Cu2SiS3 (Cmc2_1, #36), uniaxially strained by +2% along [100] by PBEsol => frequency of the lowest Γ-point optical mode (negative values denote imaginary frequencies) 65.92 cm-1, direction-averaged optical dielectric constant 9.120, directionally averaged long-wavelength refractive index 3.020
Zr3Zn (Pm-3m, #221) by WC => frequency of the lowest Γ-point optical mode (negative values denote imaginary frequencies) 166.6 cm-1
ordered Sn0.5Ge0.5Se0.5Te0.5 (R3m, #160), at 1.5 GPa by r2SCAN => frequency of the lowest Γ-point optical mode (negative values denote imaginary frequencies) 65.33 cm-1, direction-averaged lattice contribution to the thermal conductivity at 300 K 2.216 W/m-K, lattice thermal conductivity κ⊥ (normal to c) at 300 K 2.598 W/m-K, lattice thermal conductivity in the c direction at 300 K 1.454 W/m-K, Tr(κL)/3 at 300 K with zero isotopic mass variance 2.252 W/m-K
ordered Mg0.5Cd0.5O (R-3m, #166), +2.4% isotropic strain within the (0001) plane by PBEsol => frequency of the lowest Γ-point optical mode (negative values denote imaginary frequencies) 152.7 cm-1, direction-averaged lattice contribution to the thermal conductivity at 300 K 5.636 W/m-K, lattice thermal conductivity κ⊥ (normal to c) at 300 K 5.737 W/m-K, lattice thermal conductivity in the c direction at 300 K 5.435 W/m-K, Tr(κL)/3 at 300 K with zero isotopic mass variance 5.730 W/m-K
Ni3Ag (Pm-3m, #221) by PBEsol => frequency of the lowest Γ-point optical mode (negative values denote imaginary frequencies) 145.0 cm-1
BaCaNb2O6 (Fm-3m), at 7.5 GPa by SOGGA => frequency of the lowest Γ-point optical mode (negative values denote imaginary frequencies) -120.9 cm-1
CrSn4 (Im-3m), on the lattice of CrAl4 by HSE06 => frequency of the lowest Γ-point optical mode (negative values denote imaginary frequencies) -76.34 cm-1
hafnium(IV) nitride (Hf3N4) (R-3m, #166) by r2SCAN => frequency of the lowest Γ-point optical mode (negative values denote imaginary frequencies) 58.70 cm-1, direction-averaged lattice contribution to the thermal conductivity at 300 K 7.454 W/m-K, lattice thermal conductivity κ⊥ (normal to c) at 300 K 8.283 W/m-K, Tr(κL)/3 at 300 K with zero isotopic mass variance 7.473 W/m-K
delta′-dititanium nitride, -1% isotropic strain within the (001) plane by HSE06 => frequency of the lowest Γ-point optical mode (negative values denote imaginary frequencies) 227.3 cm-1
Na4Be4AsP3 (Imm2) by PET-MAD-S 1.6 (machine-learned potential) => frequency of the lowest Γ-point optical mode (negative values denote imaginary frequencies) 91.39 cm-1
Cu2SbAsS8 (C2) by rVV10 => frequency of the lowest Γ-point optical mode (negative values denote imaginary frequencies) 50.24 cm-1
MoGa (Cmcm, #63) by PBEsol => frequency of the lowest Γ-point optical mode (negative values denote imaginary frequencies) 57.23 cm-1
half-Heusler MgPtSb, -0.5% isotropic strain within the (110) plane by HSE06 => frequency of the lowest Γ-point optical mode (negative values denote imaginary frequencies) 138.7 cm-1
La4SnSe3 (I4/mmm, #139) by r2SCAN => frequency of the lowest Γ-point optical mode (negative values denote imaginary frequencies) 68.06 cm-1
GaAl4As4P (I-4m2) by PBEsol => frequency of the lowest Γ-point optical mode (negative values denote imaginary frequencies) 65.93 cm-1, direction-averaged optical dielectric constant 9.955, direction-averaged lattice contribution to the thermal conductivity at 300 K 29.61 W/m-K, lattice thermal conductivity κ⊥ (normal to c) at 300 K 34.70 W/m-K, Tr(κL)/3 at 300 K with zero isotopic mass variance 29.78 W/m-K, directionally averaged long-wavelength refractive index 3.155
Sb4AlNAs4 (I-4) by PBEsol => frequency of the lowest Γ-point optical mode (negative values denote imaginary frequencies) 49.66 cm-1